Calculated properties

rev-vdW-DF2 run on atomic H adsorbed on Si-terminated TaSi2(10-12) precovered with 15.7 F per nm², 1.53 nm² cell (remark: the surface itself rearranges; the layer rearranges into a lower form than its reference; the layer has a lower arrangement that the search missed; the search may have missed a lower arrangement of the layer; may include a further rebuilding of the surface) finished: shortest H-Si distance (adsorbate H, surface Si) = 1.69 Å, shortest H-Ta distance (adsorbate H, surface Ta) = 1.87 Å